Compound & Space group & System & Method & Result \\
\hline
Mo1 O4 Ta1 & Pm & 2D sheet, 2 ML & rev-vdW-DF2 & cleaving energy 0.3 J/m² \\
Bi1 Ca4 O1 Sb1 & Cmcm & - & DFT (LDA) & mean atomic volume 24 Å³ per atom \\